First-principles data

## La<sub>2</sub>Ni<sub>3</sub>Si<sub>2</sub>, film with its surfaces parallel to the (001) planes, about 12 Å thick (on the ordered crystal's own axes), with Pt for the outermost Ni
HSE06 results
work function: 4.2 eV

## Pt<sub>3</sub>In [I4/mmm], (100) slab, 8.1 Å film
r²SCAN results
work function: 5.1 eV